Computed values

Calculations on WReSe4 (Pmmn) with mTASK yield a calculated bandgap of 0.00 eV. With hybrid DFT (HSE06), we obtain for the (010) surface of IrGaAl4 (I41/amd) (4.2 Å film) a calculated bandgap of 0.00 eV. With hybrid DFT (HSE06), we obtain for orthorhombic La$_{3}$YBi$_{2}$Sb$_{2}$ (Cmmm) a calculated bandgap of 0.00 eV. Calculations on the (100) face of monoclinic KGeF$_{3}$ (P2$_{1}$/m) (13.5 Å film) with hybrid DFT (HSE06) yield a calculated bandgap of 4.83 eV. With hybrid DFT (HSE06), we obtain for a (010) surface slab of Rh$_{3}$CuZn$_{2}$ (about 13 Å thick ({110} on the underlying cubic axes), with Au for the outermost Cu) a calculated bandgap of 0.00 eV. Calculations on the (100) face of tetragonal In$_{2}$GaAl$_{2}$Sb$_{5}$ (I$\bar{4}$m2) (6.7 Å film) with hybrid DFT (HSE06) yield a calculated bandgap of 0.53 eV. Calculations on the (110) surface of ScRhCuAl (F-43m) (13.1 Å film) with SG4 yield a calculated bandgap of 0.00 eV. Calculations on the (11$\bar{2}$0) face of rhombohedral Ba$_{2}$AgCu (R3m) (9.2 Å film) with AM05 yield a calculated bandgap of 0.00 eV. Calculations on the (111) surface of cesium hexabromouranate(IV) (Fm3̄m) (12.7 Å thick layer) with DFT-PBEsol (remark: doubtful: the gap is so narrow that the bands may be crossed or inverted) yield a calculated bandgap of 0.09 eV. With DFT (r2SCAN), we obtain for a (010) film of Ta2NbP (about 14 Å thick (on the ordered crystal's own axes), with Mo for the outermost Nb) a calculated bandgap of 0.00 eV. With DFT-PBEsol, we obtain for the (110) face of cubic RhIn$_{2}$ (Fm$\bar{3}$m) (11.1 Å film) a calculated bandgap of 0.00 eV. Calculations on the (11-20) surface of LaAu2ZnGa2 (P-3m1) (4.4 Å film) with HSEsol yield a calculated bandgap of 0.00 eV.